DFT results

We ran HSE06 hybrid DFT on magnesium at the aluminum position paired with carbon at the nitrogen position (Mg_Al–C_N) in wurtzite AlN (P6_3mc, no. 186) (charge 0, spin 1, about Cs symmetry, nucleus: Al with 3 N at 1.85 to 1.88 Å and 1 C at 2.01 Å, 2.01 Å from the atom with the most spin, mean of 2 alike) (remark: the ground state is unsure; the isotropic part lacks core polarization) and found that its principal ²⁷Al hyperfine value (smallest in size) is 9.10 MHz, its principal ²⁷Al hyperfine value (middle in size) is -12.2 MHz and its principal ²⁷Al hyperfine value (largest in size) is -12.6 MHz.